First-principles data

1. amorphous InGaZnO_x (In/Ga/Zn molar ratio 5/1/3), O atom (neighbours Zn at 1.96 Å (which has 4 O), In at 2.04 Å (5 O), In at 2.15 Å (5 O), In at 2.41 Å (6 O)), melt-quench model no. 4, without defects, 1 eV smearing, energy calibration from the experimental ZnO peak position: r2SCAN with a full core hole (remark: not checked against measurements; a learned potential made the glass) peak cross-section of the O K-edge absorption (1st of 2 peaks) 0.88 Mb, peak cross-section of the O K-edge absorption (2nd of 2 peaks) 0.82 Mb
2. amorphous InGaZnO4 of low density (5.53 g/cm³), O atom (neighbours Ga at 1.84 Å (which has 4 O), Zn at 1.89 Å (4 O), Zn at 1.96 Å (4 O)), defect-free, quenched sample 1, 1 eV broadening, energy scale calibrated to ZnO's measured peak: LAK with a full core hole on r2SCAN geometries (remark: not checked against measurements; a learned potential made the glass) peak cross-section of the O K-edge absorption (1st of 2 peaks) 1.16 Mb, peak cross-section of the O K-edge absorption (2nd of 2 peaks) 0.73 Mb
3. amorphous InGaZnO_x (In/Ga/Zn molar ratio 5/1/6), O atom (of a hydroxyl; neighbours Zn at 2.03 Å (which has 4 O), In at 2.25 Å (6 O), In at 2.33 Å (6 O); H at 0.971 Å; 0.97 Å from the defect) at interstitial H (charge +1; as a hydroxyl; nearest metals Zn at 2.4 Å, Zn at 2.6 Å, In at 2.7 Å, In at 2.9 Å and Zn at 3.0 Å), smeared by 1 eV, energy axis anchored to the peak position measured for ZnO: r2SCAN with half a core hole (remark: not checked against measurements; a learned potential made the glass) peak cross-section of the O K-edge absorption (1st of 2 peaks) 1.42 Mb, peak cross-section of the O K-edge absorption (2nd of 2 peaks) 1.20 Mb
4. amorphous Ga2O3, O atom (neighbours Ga at 1.88 Å (which has 5 O), Ga at 1.89 Å (5 O), Ga at 1.91 Å (5 O)), defect-free, quenched sample 4, 1 eV broadening, energy scale calibrated to ZnO's measured peak: r2SCAN with a full core hole (remark: not checked against measurements; a learned potential made the glass) peak cross-section of the O K-edge absorption (1st of 2 peaks) 1.20 Mb, peak cross-section of the O K-edge absorption (2nd of 2 peaks) 1.08 Mb
5. non-crystalline In-Zn oxide of metal composition In:Zn = 1:3, O atom (neighbours Zn at 1.97 Å (which has 5 O), Zn at 1.98 Å (4 O), Zn at 2.02 Å (5 O), In at 2.21 Å (6 O)), melt-quench model no. 1, without defects, 1 eV smearing, energy calibration from the experimental ZnO peak position: r2SCAN with a full core hole (remark: not checked against measurements; a learned potential made the glass) peak cross-section of the O K-edge absorption (1st of 5 peaks) 0.96 Mb, peak cross-section of the O K-edge absorption (2nd of 5 peaks) 0.84 Mb, peak cross-section of the O K-edge absorption (3rd of 5 peaks) 0.83 Mb, peak cross-section of the O K-edge absorption (4th of 5 peaks) 0.65 Mb, peak cross-section of the O K-edge absorption (5th of 5 peaks) 0.40 Mb
6. amorphous In2O3, O atom (neighbours In at 2.08 Å (which has 6 O), In at 2.15 Å (5 O), In at 2.16 Å (5 O), In at 2.26 Å (6 O)), defect-free, quenched sample 1, 1 eV broadening, energy scale calibrated to ZnO's measured peak: r2SCAN with a full core hole (remark: not checked against measurements; a learned potential made the glass) peak cross-section of the O K-edge absorption (1st of 2 peaks) 1.01 Mb, peak cross-section of the O K-edge absorption (2nd of 2 peaks) 1.03 Mb
7. amorphous InGaZnO_x (In/Ga/Zn molar ratio 10/1/1), O atom (neighbours In at 2.13 Å (which has 5 O), In at 2.16 Å (5 O), In at 2.28 Å (6 O), In at 2.42 Å (5 O); 2.72 Å from the defect) at an O vacancy (charge 0; the missing O was bonded to 4 In; nearest metals In at 1.9 Å, In at 2.1 Å, In at 2.3 Å, In at 2.3 Å and In at 3.4 Å), smeared by 1 eV, energy axis anchored to the peak position measured for ZnO: r2SCAN with half a core hole (remark: not checked against measurements; a learned potential made the glass) peak cross-section of the O K-edge absorption (1st of 4 peaks) 0.96 Mb, peak cross-section of the O K-edge absorption (2nd of 4 peaks) 0.64 Mb, peak cross-section of the O K-edge absorption (3rd of 4 peaks) 0.99 Mb, peak cross-section of the O K-edge absorption (4th of 4 peaks) 0.39 Mb
8. amorphous In-Ga-Zn oxide (In:Ga:Zn = 1:1:4), O atom (neighbours Ga at 1.86 Å (which has 4 O), Zn at 1.93 Å (4 O), In at 2.28 Å (5 O), In at 2.63 Å (4 O); 2.73 Å from the defect) at an O vacancy (charge 0; the missing O was bonded to 2 In and 2 Zn; nearest metals In at 1.8 Å, In at 2.2 Å, Zn at 2.4 Å, Zn at 3.0 Å and Zn at 3.4 Å), 1 eV broadening, energy scale calibrated to ZnO's measured peak: r2SCAN with a full core hole (remark: not checked against measurements; a learned potential made the glass; it may ionize in a larger cell) peak cross-section of the O K-edge absorption (1st of 2 peaks) 1.16 Mb, peak cross-section of the O K-edge absorption (2nd of 2 peaks) 0.37 Mb
9. amorphous InGaZnO_x (In/Ga/Zn molar ratio 4/2/3), O atom (neighbours Ga at 1.90 Å (which has 5 O), Ga at 1.93 Å (5 O), Zn at 1.95 Å (4 O), In at 2.28 Å (6 O)), melt-quench model no. 1, without defects, 1 eV smearing, energy calibration from the experimental ZnO peak position: LAK with a full core hole on r2SCAN geometries (remark: not checked against measurements; a learned potential made the glass) peak cross-section of the O K-edge absorption (1st of 2 peaks) 1.14 Mb, peak cross-section of the O K-edge absorption (2nd of 2 peaks) 0.93 Mb
10. amorphous In-Ga oxide (In:Ga = 1:1), O atom (neighbours In at 2.18 Å (which has 6 O), In at 2.21 Å (6 O), In at 2.28 Å (7 O), In at 2.30 Å (6 O)), defect-free, quenched sample 4, 1 eV broadening, energy scale calibrated to ZnO's measured peak: LAK with a full core hole on r2SCAN geometries (remark: not checked against measurements; a learned potential made the glass) peak cross-section of the O K-edge absorption (1st of 3 peaks) 1.15 Mb, peak cross-section of the O K-edge absorption (2nd of 3 peaks) 0.91 Mb, peak cross-section of the O K-edge absorption (3rd of 3 peaks) 0.36 Mb
11. amorphous InGaZnO_x (In/Ga/Zn molar ratio 1/2/1), O atom (neighbours Ga at 1.86 Å (which has 4 O), Zn at 1.97 Å (4 O), Ga at 2.14 Å (5 O), In at 2.37 Å (6 O)), melt-quench model no. 3, without defects, 1 eV smearing, energy calibration from the experimental ZnO peak position: r2SCAN with a full core hole (remark: not checked against measurements; a learned potential made the glass) peak cross-section of the O K-edge absorption (1st of 4 peaks) 0.90 Mb, peak cross-section of the O K-edge absorption (2nd of 4 peaks) 0.97 Mb, peak cross-section of the O K-edge absorption (3rd of 4 peaks) 0.82 Mb, peak cross-section of the O K-edge absorption (4th of 4 peaks) 0.36 Mb
12. amorphous InGaZnO_x (In/Ga/Zn molar ratio 1/3/2), O atom (neighbours Ga at 1.85 Å (which has 4 O), Zn at 2.10 Å (4 O), In at 2.11 Å (5 O)), melt-quench model no. 2, without defects, 1 eV smearing, energy calibration from the experimental ZnO peak position: r2SCAN with half a core hole (remark: not checked against measurements; a learned potential made the glass) peak cross-section of the O K-edge absorption (1st of 3 peaks) 1.20 Mb, peak cross-section of the O K-edge absorption (2nd of 3 peaks) 0.77 Mb, peak cross-section of the O K-edge absorption (3rd of 3 peaks) 0.54 Mb
13. amorphous InGaZnO_x (In/Ga/Zn molar ratio 4/1/1), O atom (neighbours Zn at 1.93 Å (which has 4 O), Zn at 1.94 Å (4 O), In at 2.08 Å (5 O), In at 2.37 Å (6 O)), melt-quench model no. 1, without defects, 1 eV smearing, energy calibration from the experimental ZnO peak position: LAK with a full core hole on r2SCAN geometries (remark: not checked against measurements; a learned potential made the glass) peak cross-section of the O K-edge absorption (1st of 2 peaks) 1.01 Mb, peak cross-section of the O K-edge absorption (2nd of 2 peaks) 0.89 Mb
14. amorphous In-Ga-Zn oxide (In:Ga:Zn = 2:1:1), O atom (of a hydroxyl; neighbours Zn at 2.02 Å (which has 4 O), Zn at 2.09 Å (5 O), In at 2.17 Å (6 O); H at 0.996 Å; 1.0 Å from the defect) at interstitial H (charge +1; as a hydroxyl; nearest metals Zn at 2.4 Å, In at 2.6 Å, Zn at 2.6 Å, Ga at 2.7 Å and In at 2.8 Å), 1 eV broadening, energy scale calibrated to ZnO's measured peak: r2SCAN with half a core hole (remark: not checked against measurements; a learned potential made the glass; includes a lasting rearrangement of the glass) peak cross-section of the O K-edge absorption (1st of 3 peaks) 0.87 Mb, peak cross-section of the O K-edge absorption (2nd of 3 peaks) 1.47 Mb, peak cross-section of the O K-edge absorption (3rd of 3 peaks) 1.03 Mb
15. amorphous InGaZnO_x (In/Ga/Zn molar ratio 2/2/1), O atom (neighbours In at 2.08 Å (which has 5 O), In at 2.13 Å (5 O), In at 2.13 Å (6 O)), melt-quench model no. 1, without defects, 1 eV smearing, energy calibration from the experimental ZnO peak position: LAK with a full core hole on r2SCAN geometries (remark: not checked against measurements; a learned potential made the glass) peak cross-section of the O K-edge absorption (1st of 3 peaks) 0.97 Mb, peak cross-section of the O K-edge absorption (2nd of 3 peaks) 0.69 Mb, peak cross-section of the O K-edge absorption (3rd of 3 peaks) 0.44 Mb